DFT results

- Cs4H2FBr [Pmmm]: LDA (remark: doubtful: the cell and its end members may not have kept one structure) enthalpy of mixing ΔH_mix from the Pmmm end members Cs4H3Br and Cs4F3Br -12.99 meV atom⁻¹